PET-MAD-S 1.6 (machine-learned potential) predicts that orthorhombic ordered InP₀.₄Sb₀.₆ (Imm2, orthorhombic) has an energy of formation of -0.26 eV per atom.

PBE gives the point defect Mg_In in rhombohedral Al₂GaInO₆ (R3, rhombohedral) (1 in 4) a lattice constant a of 5.035 Å, a lattice constant c of 13.68 Å, a mean distance from the doped site to its 6 nearest neighbours of 2.136 Å and a change in volume per atom of -1.165 %.

PBE gives a tetragonal Zn₂CuMn(110) slab (P4/mmm, tetragonal) (7.7 Å film) a calculated band gap of 0.00 eV.

PBE gives an A-type scandium(III) oxide(0001) slab (5.5 Å film) (remark: doubtful: it includes the strain energy of another functional's geometry) a surface energy of 0.36 J/m².